Simulation summary

Within HSE06 hybrid DFT, a 2D slab of ordered W0.5Mo0.5O3 [No. 38] (2 layers) (remark: doubtful) is found to have an E_vac − E_VBM of 9.67 eV.
Within PBE+D3(BJ), a 2D slab of brucite H2MgO2 [No. 164] (1 layer) is found to have an E_vac − E_VBM of 4.53 eV.
the ferroelectric LiO3Ta(11-20) surface (7.7 Å film) was studied in HSE06@PBE, where its E_vac − E_VBM equals 8.19 eV.
Within HSE06@PBE, the AlAs3GaIn(0 1 0) surface [No. 44] (4.2 Å film) is found to have an E_vac − E_VBM of 5.61 eV.
Within HSE06@PBE, a 2D slab of MoSTe3W [No. 8] (3 layers) (remark: doubtful) is found to have an E_vac − E_VBM of 5.17 eV.
A 2D slab of As2Se3 [No. 12] (2 layers) was studied in HSE06 hybrid DFT (remark: doubtful: the k-points may have missed a band edge, or a crossing of bands), where its E_vac − E_VBM equals 5.56 eV.
Within DFT (PBEsol), the Al2InP3(11-20) surface [No. 156] (7.9 Å film) is found to have an E_vac − E_VBM of 5.61 eV.
Within DFT (PBEsol), the As2Be2Ca(11-20) surface [No. 164] (5.8 Å film) is found to have an E_vac − E_VBM of 4.20 eV.
The (110) surface of ZnSnSb2 [I-42d] (8.8 Å film) was studied in DFT (PBE), where its E_vac − E_VBM equals 4.45 eV.
Within DFT (PBEsol), the ordered K0.4Na0.6Cl(1 0 0) surface [No. 139] (6.3 Å film) is found to have an E_vac − E_VBM of 5.84 eV.
Within r2SCAN meta-GGA, a (11-20) film of GaAlN2 (about 8 Å thick, with Sc for the outermost Ga) is found to have an E_vac − E_VBM of 4.49 eV.
Within rev-vdW-DF2, a 2D slab of 2H-SSeW (2 layers) (remark: doubtful) is found to have an E_vac − E_VBM of 4.43 eV.
the Sb2SeSn2Te4(0 1 0) surface [No. 8] (6.1 Å film) was studied in DFT (PBEsol), where its E_vac − E_VBM equals 4.26 eV.
Within DFT (PBEsol), the (100) surface of HfZrO4 [Pmmn] (7.1 Å film) is found to have an E_vac − E_VBM of 5.85 eV.
Within DFT (PBEsol), the Al2CS(11-20) surface [No. 160] (6.9 Å film) is found to have an E_vac − E_VBM of 4.90 eV.
Within rev-vdW-DF2, a 2D slab of As [No. 64] (1 layer) is found to have an E_vac − E_VBM of 4.46 eV.
the BNbO4(1 1 0) surface [No. 141] (8.9 Å film) was studied in DFT (PBEsol), where its E_vac − E_VBM equals 7.74 eV.
A (10-10)-oriented film of BaCl2 (about 14 Å thick) was studied in DFT (PBEsol), where its E_vac − E_VBM equals 6.86 eV.
Within BLYP, the HfO4Si(0 1 0) surface [No. 65] (6.5 Å film) is found to have an E_vac − E_VBM of 7.07 eV.
Within r²SCAN+rVV10, a 2D slab of O6Pb5Sn [No. 6] (2 layers) (remark: doubtful) is found to have an E_vac − E_VBM of 3.79 eV.
A (001)-oriented film of ordered Zr0.5Ti0.5O2 (about 8 Å thick ({001} on the underlying tetragonal axes), with Se for the outermost O) was studied in HSE06 hybrid DFT, where its E_vac − E_VBM equals 6.73 eV.
A 2D slab of Ga3SeTe2 [No. 8] (2 layers) was studied in HSE06@PBE (remark: doubtful), where its E_vac − E_VBM equals 5.43 eV.
A sheet of In2SeS [P63mc] (3 layers) was studied in DFT-LDA (remark: doubtful), where its E_vac − E_VBM equals 6.30 eV.
Within r2SCAN meta-GGA, the brookite O2Ti(0 1 0) surface (9.3 Å film) is found to have an E_vac − E_VBM of 8.29 eV. Experimentally, O2Ti (anatase, I41/amd) has an ionisation energy of 7.3 eV (valence band maximum relative to vacuum).
Within DFT-LDA, the zinc-blende Si0.5Ge0.5(1 1 0) surface (4.0 Å film, hydrogen-capped) is found to have an E_vac − E_VBM of 5.06 eV.
A 2D slab of STeW [No. 160] (1 layer) was studied in DFT (PBE) (remark: doubtful), where its E_vac − E_VBM equals 5.77 eV.
Within SCAN, the (110) surface of zinc-blende BP [F-43m] (11.3 Å film) is found to have an E_vac − E_VBM of 5.82 eV.
Within HSE06@PBE, the hexagonal CdTe(10-10) surface (12.1 Å film) is found to have an E_vac − E_VBM of 5.74 eV. Measurements on CdTe (F-43m) find an ionisation energy of 5.8 eV.
Within DFT-LDA, the Al2BiLaO6(1 0 0) surface [No. 121] (5.4 Å film) is found to have an E_vac − E_VBM of 5.34 eV.
Within HSE06@PBE, the MgN2Si(11-20) surface [No. 160] (7.7 Å film) is found to have an E_vac − E_VBM of 5.70 eV.
Within DFT (PBEsol), the (110) surface of zinc-blende SnC [F-43m] (5.3 Å film, hydrogen-capped) is found to have an E_vac − E_VBM of 4.68 eV.
The (11-20) surface of Ga2Al3As5 [R3m] (8.1 Å film) was studied in HSE06 hybrid DFT, where its E_vac − E_VBM equals 5.63 eV.